First-principles data

We ran r²SCAN-D4/SMD//B3LYP-D4 on the cleavage of the Si–Cl bond in the Si(SiH3)3–Cl cluster model of halogen-etched silicon by HF2⁻ in aqueous solution (with 3 extra explicit water molecules and 1 M etchant, via an associative route) (remark: this method missed its lab check) and found that its Gibbs energy barrier at 25 °C (largest rise from the reactants or any minimum reached first) is 26.1 kJ/mol and its log10 of the Eyring rate per bond in s⁻¹ (25 °C, 1 mol/L of etchant) is 8.2. We ran PBE0-D3(BJ)/SMD//B3LYP-D4 on the Si-N cleavage reaction in the SiN_x wet etch by aqueous NH3 (model cluster Si(NH2)3-NH2) (with 3 extra explicit water molecules and 1 M etchant, via an associative route) (remark: this method missed its lab check; ωB97M-V's Si-N barriers are far below those from measured etch rates) and found that its Gibbs energy barrier at 25 °C (largest rise from the reactants or any minimum reached first) is 57.6 kJ/mol and its log10 of the Eyring rate per bond in s⁻¹ (25 °C, 1 mol/L of etchant) is 2.7.